Simulation summary

We ran r²SCAN on the interface between ZrOs and ZnO(10-10) and found that its interface energy is -1.12 J m-2.
When the interface between C49-TiSi2 and Si(111), with segregated Sn is calculated with r²SCAN, the interface energy is 1.39 J m-2.
When the interface between ScNiSi and BP(001) is calculated with r²SCAN, the interface energy is 1.01 J m-2.
We ran r²SCAN on the interface between In and 6H-SiC(0001) and found that its interface energy is 1.49 J m-2.